First-principles data

Formula & Case & Theory & Remark & Enthalpy change of the reaction at 298 K [eV] \\
\hline
reaction Ir(EtCp)(chd)(g) + 9/4 (CH3)3CNH2(g) → Ir(s) + 79/8 C2H4(g) + 9/4 HCN(g) & chd: 1,3-cyclohexadiene & ωB97M-V with measured sublimation enthalpies & this method missed its lab check & 9.65 \\
reaction Rh(CH2CHCH2)(CO)2(g) → Rh(s) + 1/2 CH3CHCH2(g) + 1/2 CH2CCH2(g) + 2 CO(g) & - & CCSD(T) with measured sublimation enthalpies & - & 0.83 \\
the reaction Ti(N(CH3)2)4(g) + 3/2 [AlI3]2(g) + 5/2 H2(g) → Al3Ti(s) + 4 CH3NCH2(g) + 9 HI(g) & - & ωB97M(2) with measured sublimation enthalpies and rev-vdW-DF2's formation energy of the solid & the same calculation in ωB97M-V missed its lab check & 14.42 \\
the reaction Ru(PF3)5(g) + 15 H2(g) → Ru(s) + 5 PH3(g) + 15 HF(g) & - & CCSD(T) with measured sublimation enthalpies & - & 9.10 \\
MoO$_{2}$I$_{2}$ (g) + 3 H$_{2}$ (g) = Mo (s) + 2 H$_{2}$O (g) + 2 HI (g) & - & CCSD(T) with measured sublimation enthalpies & - & -0.52 \\
reaction CoH(PF3)4(g) + 3/2 SiH3Cl(g) → CoSi(s) + 1/2 SiHCl3(g) + 4 PF3(g) + 5/2 H2(g) & - & ωB97M-V with measured sublimation enthalpies and rev-vdW-DF2's formation energy of the solid & this method missed its lab check & -0.64 \\
overall reaction MoF$_{5}$(g) + (13/2) SiH$_{2}$I$_{2}$(g) = MoSi$_{2}$(s) + (5/4) SiF$_{4}$(g) + (13/4) SiI$_{4}$(g) + (13/2) H$_{2}$(g) & - & ωB97M-V with measured sublimation enthalpies and rev-vdW-DF2's formation energy of the solid & this method missed its lab check & -8.86 \\
reaction Ni(tmeda)Cl2(g) + 3 SiH2Cl2(g) → NiSi2(s) + tmeda(g) + SiCl2(g) + 6 HCl(g) & tmeda: tetramethylethylenediamine & CCSD(T) with measured sublimation enthalpies and rev-vdW-DF2's formation energy of the solid & - & 4.56 \\